Computed values

At the DFT (LDA) level, rhombohedral LiScSnPbO6 [R3, No. 146] (remark: doubtful) shows a hole eff. mass (directional harmonic avg.) of 2.444 m_e.
According to PET-OMAD-S (machine-learned potential), cubic Mg3PBr3 [Pm-3m, No. 221] has an average volume per atom of 22 Å³ per atom.
At the DFT-r2SCAN level, tetragonal Mg2PtAg [P4/mmm, No. 123] shows an average volume per atom of 17 Å³ per atom.
At the DFT-HSE06 level, chalcopyrite-type CuPN2 shows a calculated min. direct gap of 3.567 eV.
At the DFT-r2SCAN level, tetragonal Nb4CuGa [I422, No. 97] shows a mean density of states in a window of roughly ±0.2 eV centred on EF of 0.754 states/eV per atom.
According to DFT-HSE06, trigonal Hf2Co [P-3m1, No. 164] (cell parameters taken from Hf2Ru) has a wavenumber of the lowest-lying optical phonon at the Brillouin zone centre (negative if imaginary) of -126.5 cm⁻¹.
At the PET-OMAD-S (machine-learned potential) level, Ti2Li [I4/mmm] shows an enthalpy of formation of 0.2 eV/atom.
At the HSEsol+SOC level, orthorhombic VW3 [Immm, No. 71] (remark: doubtful: it includes the strain energy of another functional's geometry) shows a ΔE (vs. Fm-3m phase) of 9.07 meV per atom.
At the DFT-HSE06 level, tetragonal AuAlSe2 [P42/m, No. 84] (cell parameters taken from AgAlSe2) shows a calculated min. direct gap of 4.066 eV.
According to DD-r2SCANH, orthorhombic yttrium orthoaluminate [Pnma, No. 62] has a calculated band gap of 8.7 eV.
In the lab, GaN (P63mc) shows a band gap of 3.44 eV (direct). At the DFT-HSE06 level, hexagonal gallium nitride [P63/mmc, No. 194] shows a calculated band gap of 2.6 eV.
At the DFT-r2SCAN level, orthorhombic MgCd3SeTe3 [Amm2, No. 38] shows an enthalpy of formation of -0.7 eV/atom.
According to MVS, AgLiZnTe2 [P3m1] has a me* of 0.16 m_e.
According to r2SCAN+D3(BJ), rhombohedral CaLa2SnO6 [R3, No. 146] has an average high-frequency dielectric constant of 4.139, a directionally averaged long-wavelength refractive index of 2.034 and an optical birefringence (extraordinary minus ordinary) of -0.077.
According to PET-OMAD-S+D3(BJ) (machine-learned potential), tetragonal Na2HgO2 [I4/mmm, No. 139] (-1.5% strain along the [100] axis, no transverse cell relaxation) has an energy difference ΔE with respect to the unstrained lattice of 0.839 meV per atom and an applied uniaxial stress (σ > 0 for tension) of -1.246 GPa.
According to MACE-MPA-0 (machine-learned potential), hexagonal aluminum antimonide [P63/mmc, No. 194] (biaxially strained by -2% in the (0001) plane) has a wavenumber of the lowest-lying optical phonon at the Brillouin zone centre (negative if imaginary) of 94.64 cm⁻¹.